RPBE run on a 5-atom Bi cluster on W(110), with half a layer of O in threefold hollows (2×1), lowest form found, unreacted with the surface (remark: the same calculation in r2SCAN+rVV10 missed its lab check; a larger cell may hold a lower, longer shape; a cluster changed between flat and heaped in this method; the flat form isn't level) finished: detachment energy of one atom to an isolated adatom = -0.09 eV
rev-vdW-DF2 run on Cu6 cluster on H-terminated Si(111) (one H per top Si atom), best structure from the search, no reaction with the substrate (remark: the same calculation in r2SCAN+rVV10 missed its lab check; an atom lies within the surface; includes the cost of raising sunken adatoms to the surface; includes a change of depth between the clusters; a larger cell may hold a lower, longer shape; rests on an intact structure that is metastable against reacting with the surface) finished: detachment energy of one atom to an isolated adatom = 1.48 eV
GGA-PBEsol run on Fe_3 on clean GaAs(110), best structure from the search, no reaction with the substrate (remark: the same calculation in r2SCAN+rVV10 missed its lab check; an atom lies within the surface; rests on an intact structure that is metastable against reacting with the surface; its magnetic state differs between methods) finished: detachment energy of one atom to an isolated adatom = 1.45 eV
r2SCAN+rVV10 run on Ni_4 on clean RuO2(110), best structure from the search, no reaction with the substrate (remark: this method missed its lab check; rests on an intact structure that is metastable against reacting with the surface; the slab's magnetism may be an artefact) finished: detachment energy of one atom to an isolated adatom = 0.73 eV, energy required to break up into separate 2- and 2-atom clusters on the surface = 0.84 eV